{"formula": "CO adsorbed on CO-covered Mo(110) (initial coverage 10.7 per nm²)", "case": "1.12 nm² of surface per periodic cell", "xc": "optB88-vdW//rev-vdW-DF2", "remark": "the same calculation in rev-vdW-DF2 missed its lab check on clean surfaces", "adsorption energy (negative if bound) [eV]": -0.80, "change in adsorption energy from the clean surface (positive if weaker) [eV]": 1.11}
{"formula": "m-ZrO2 (space group P21/c) with substitutional Nb at 12.5% of cation sites and N at 6.25% of anion sites", "case": "fully relaxed, single Zr28Nb4O60N4 SQS", "xc": "r2SCAN+rVV10", "effective coordination number of N": 3.6, "mean bond length of N [Å]": 2.117}
{"formula": "β-Si3N4", "sg": "P63/m", "case": "interstitial Ag, net spin 1 μB at charge -2 and 0 μB at charge -3", "xc": "HISS + one-dimensional multiphonon theory with HSE06 coupling", "remark": "one charge is never the lowest (negative U); the repulsion is overstated; such values missed their lab check badly, and real capture can be far faster", "direct multiphonon capture cross-section at 300 K (electron capture at charge -2) [cm²]": 3.9e-21}
{"formula": "adsorbed CH3NCH2 on Rh(111)", "xc": "r2SCAN+rVV10//rev-vdW-DF2", "remark": "the same calculation in rev-vdW-DF2 missed its lab check; the slab's lower magnetic state isn't used", "adsorption energy (negative if bound) [eV]": -2.03, "formation energy (against CH4(g), NH3(g) and H2(g)) [eV]": 1.46}
{"formula": "a-InGaZnO4 (low density, 5.53 g/cc)", "case": "Ga atom (neighbours O at 1.79, 1.82, 1.85 and 1.94 Å; nearest metal Ga at 3.01 Å; 2.51 Å from the defect) at interstitial H (charge +1; as a hydroxyl; nearest metals Zn at 2.5 Å, Ga at 2.5 Å, Zn at 2.5 Å, Ga at 2.7 Å and Zn at 3.0 Å)", "xc": "HSE06 on r2SCAN geometries", "remark": "such values missed their lab check; a learned potential made the glass; the sign means little, as η is near 1", "quadrupole coupling C_Q of ⁷¹Ga [MHz]": 19.5, "field-gradient asymmetry η": 0.94}
{"formula": "RuCp2 adsorbed on α-quartz SiO2(0001) with 9.7 geminal silanols per nm²", "case": "non-dissociative adsorption, θ = 0.70 nm⁻²", "xc": "RPA@PBEsol//r2SCAN+rVV10", "remark": "not checked against measurements", "adsorption energy (negative if bound) [eV]": -0.36}
{"formula": "rock-salt phase of BaO", "case": "stress-free, space group Fm-3m, pseudocubic axes a ≤ b ≤ c", "xc": "LDA", "remark": "the same calculation in r2SCAN+rVV10 missed its lab check; the soft mode is very sensitive to the pseudopotentials", "soft-mode frequency along a [cm-1]": 86, "soft-mode frequency along b [cm-1]": 86, "soft-mode frequency along c [cm-1]": 86, "soft-mode share of the ionic permittivity along a": 1, "soft-mode share of the ionic permittivity along b": 1, "soft-mode share of the ionic permittivity along c": 1}
{"formula": "Al7BN8", "sg": "Cm", "case": "point defect As(Al), chemically ordered alloy, 4b site, 4 N neighbors, mean bond length 1.90 Å", "xc": "r2SCAN", "remark": "this charge state isn't settled", "Bader charge of the As atom (defect charge -4) [e]": -0.97}
{"formula": "Ge(OEt)4 adsorbed on hydroxylated α-Al2O3(0001), with 15.3 bridging OH per nm²", "case": "non-dissociative adsorption, θ = 0.73 nm⁻²", "xc": "rev-vdW-DF2//r2SCAN+rVV10", "remark": "not checked against measurements", "adsorption energy (negative if bound) [eV]": -1.03}
{"formula": "the Σ33 (714)[11-2] symmetric tilt grain boundary in fcc Al", "xc": "r2SCAN", "remark": "not checked against measurements", "work of separation [J/m²]": 1.62}
{"formula": "clean Si0.75Ge0.25(001)-2×1", "case": "band of the symmetric Si-H stretch of SiH3 bonded to Si (one mode per cell) at the reacting site after the step SiH4(g) → SiH3* + H* (at the two atoms of one dimer (bare Si and bare Si)), 2.4 nm² cell", "xc": "PBEsol", "remark": "the product may have lower forms", "mean length of the stretching bonds [Å]": 1.501}
{"formula": "wurtzite gallium(III) nitride", "case": "point defect Fe(Ga), defect conc. 1E20/cm3, q = +1, 4 unpaired e⁻, directional avg., excl. free-carrier scattering", "xc": "HSE06 (partly with r2SCAN force constants) + T-matrix and Boltzmann transport", "remark": "the same calculation in r2SCAN missed its lab check on dopants that give free carriers; leaves out scattering by the defect's spin or reorientation; from a small supercell, whose images affect the defect strongly", "lattice thermal conductivity at 300 K (with only the defect's mass change) [W/(m K)]": 222}
{"formula": "Pca2_1 HfO2:Si with 3.12% Si on the cation sublattice and 3.12% uncompensated O vacancies on the O sublattice", "case": "no applied stress, one quasirandom Hf31SiO62 supercell, single-domain homogeneous reversal, Pbcm-mediated, O crossing from one side of the cation planes to the other", "xc": "PBEsol", "remark": "the same calculation in r2SCAN+rVV10 missed its lab check; real films switch at far lower fields", "intrinsic coercive field from the path's steepest slope (forward) [MV/cm]": 18.1, "intrinsic coercive field from the path's steepest slope (backward) [MV/cm]": 17.6}
{"formula": "gaseous H2SO4", "case": "name: sulfuric acid", "xc": "ωB97M-V//ωB97X-D3(BJ)", "remark": "not checked against measurements", "adiabatic electron affinity (the anion is in loosely held pieces) [eV]": 1.79, "anion vertical detachment energy (the anion is in loosely held pieces) [eV]": 4.12}
{"formula": "Mg and Nb co-doped wurtzite GaN (4.17% and 2.08% of cation sites, respectively)", "case": "no applied stress, one SQS realization with cell contents Ga45Mg2NbN48, uniformly poled (one domain)", "xc": "LDA", "remark": "the same calculation in r2SCAN+rVV10 missed its lab check", "piezoelectric constant d33 [pm/V]": 3.2, "piezoelectric constant d31 [pm/V]": -1.6, "piezoelectric constant d15 [pm/V]": -3.5, "piezoelectric constant d33,f of a clamped film (along c) [pm/V]": 2.36}
{"formula": "aqueous oxidation of the Si-Si bond of SiH2(OH)-SiH2BH3⁻ (a cluster model of boron-doped silicon) by HO2⁻", "case": "stepwise oxidation mechanism, 3 additional explicit waters, etchant concentration 1 mol/L", "xc": "ωB97M-V/C-PCM//B3LYP-D4", "remark": "this method missed its lab check; the change with temperature is unreliable; continuum solvation is poor at so high a charge", "log10 of the Eyring rate per bond in s⁻¹ (80 °C, 1 mol/L of etchant)": 3.9}
{"formula": "perovskite CaTiO3 with 4 La for Ca and 4 Ga for Ti in 8 formula units", "case": "one quasi-random cell, stress-free, space group P1, pseudocubic axes a ≤ b ≤ c, single domain at 0 K and fixed strain", "xc": "r2SCAN+rVV10 with PBEsol's Born charges and ε∞", "remark": "this method missed its lab check; the perovskite cell's tilts and polarity may come from its cation order; the cell is polar, so this may be a frozen ferroelectric's response; r2SCAN+rVV10 overestimates undoped CaTiO3's permittivity", "lowest principal static permittivity": 40.9, "middle principal static permittivity": 63.5, "highest principal static permittivity": 88.2}
{"formula": "amorphous multicomponent oxide with In, Ga and Zn cations in a mole ratio of 2:1:3", "case": "Zn atom (bonded to 4 O; 2.10 Å from the defect) at an O vacancy (charge +2; the missing O was bonded to 1 In, 1 Ga and 2 Zn; nearest metals Zn at 2.1 Å, Zn at 2.1 Å, In at 2.4 Å, Ga at 2.6 Å and In at 3.0 Å)", "xc": "r2SCAN", "remark": "such values missed their lab check; a learned potential made the glass", "quadrupole coupling C_Q of ⁶⁷Zn [MHz]": 21.1, "field-gradient asymmetry η": 0.80}
{"formula": "Si(100)-(2×1) with two H per dimer, one on each dimer atom", "case": "SiHCl3 adsorbed, cell footprint 1.18 nm²", "xc": "optB88-vdW//r2SCAN+rVV10", "remark": "not checked against measurements", "molecular adsorption energy (negative if bound) [eV]": -0.42}
{"formula": "hydroxylated monoclinic ZrO2(-111) with 4.5×10¹⁴ cm⁻² bridging OH groups", "case": "reaction O-Hf(NMe2)3* + H2O → O-Hf(NMe2)2(OH)* + HNMe2 (co-reactant's ligand exchange; following O-H* + Hf(NMe2)4 → O-Hf(NMe2)3* + HNMe2; the grafted Hf is bonded to two O of the surface), cell cross-section 1.33 nm² parallel to the surface", "xc": "rev-vdW-DF2//r2SCAN+rVV10", "remark": "r2SCAN+rVV10 missed its lab check on barriers; the barrier may be largely the molecule's release from another site", "activation barrier (from the adsorbed state) [eV]": 1.23, "transition-state energy (relative to the separated reactants) [eV]": 0.12, "reverse barrier (from the adsorbed products) [eV]": 0.93}
{"formula": "silicon dangling bond with two N neighbors and one O neighbor, near the interface between Si(001) and Si2N2O", "case": "3.5 Å into the amorphous Si2N2O from interface 1, total charge 0, reaction: Si• + H2O → Si-OH + H", "xc": "r2SCAN", "remark": "one path at one site in one model; the released atom ends up bonded, not free; only H's modes are counted; not checked against measurements", "zero-point correction to the forward barrier (with hydrogen) [eV]": -0.182, "zero-point correction to the forward barrier (with deuterium) [eV]": -0.129, "zero-point correction to the reverse barrier (with hydrogen) [eV]": -0.003, "zero-point correction to the reverse barrier (with deuterium) [eV]": -0.002, "zero-point correction to the reaction energy (with hydrogen) [eV]": -0.180, "zero-point correction to the reaction energy (with deuterium) [eV]": -0.127}
{"formula": "iron", "sg": "Im-3m", "case": "cleavage fracture on a (110) plane decorated with Cu_Fe substitutional defects, 4.55 Cu atoms/nm² (1 per 4 primitive surface cells), charge-neutral supercell, cleaved between atomic layers 1.97 Å apart", "xc": "PBEsol", "traction (at a rigid opening of 0.25 Å) [GPa]": 28.6, "traction (at a rigid opening of 0.45 Å) [GPa]": 35.9, "traction (at a rigid opening of 0.55 Å) [GPa]": 36.6, "traction (at a rigid opening of 0.65 Å) [GPa]": 35.9, "traction (at a rigid opening of 0.9 Å) [GPa]": 31.2, "traction (at a rigid opening of 1.4 Å) [GPa]": 19.2}
{"formula": "vanadium", "sg": "Im-3m", "case": "edge dislocation with a ⟨100⟩ Burgers vector, b = ⟨100⟩, line direction ⟨011⟩, slip plane (011), periodic dislocation dipole, core separation 19 Å", "xc": "PBEsol", "remark": "not checked against measurements", "core energy (core radius b) [eV/Å]": 0.405, "line energy (core and elastic parts) [eV/Å]": 1.133, "prelogarithmic elastic factor [eV/Å]": 0.265, "excess volume per unit length [Å³/Å]": 0.8}
{"formula": "aqueous cleavage of the B-O bond of [B(OH)F2-OSiH3]⁻ (a cluster model of borosilicate glass) by H3PO4", "case": "3 additional explicit waters, etchant concentration 1 mol/L, direct mechanism with no adduct formation, alternative to the lowest-energy path located", "xc": "ωB97M-V/SMD//B3LYP-D4", "remark": "this method missed its lab check", "Gibbs energy barrier at 25 °C (largest rise from the reactants or any minimum reached first) [kJ/mol]": 81.4}